Within r2SCAN, tetragonal KS8 (space group I4/mmm) is found to have a formation energy of -0.16 eV per atom.
Within MACE-MPA-0 (machine-learned potential), cubic HgInNiRh (space group F-43m) is found to have a formation energy of -0.04 eV per atom.
monoclinic ordered Hf0.5Ti0.5Ge (space group P2/m) was studied in r²SCAN+SOC, where its formation energy equals -0.48 eV per atom.
orthorhombic O4PtSn (space group Cmmm) was studied in HSE06 (remark: doubtful: it includes the strain energy of another functional's geometry), where its formation energy equals -1.11 eV per atom.
Within PBEsol, Sn7Ge6Si3 (space group Pm) is found to have a formation energy of 0.09 eV per atom.
trigonal Al3Au2 (space group P-3m1) was studied in r²SCAN-L, where its formation energy equals -0.27 eV per atom.
ScAlB4 (space group P6/mmm) (1 + 1 superlattice) was studied in RPA@r²SCAN, where its formation energy equals -0.47 eV per atom.
Pd8SnGe (space group C2/m) was studied in SCAN+rVV10, where its formation energy equals -0.30 eV per atom.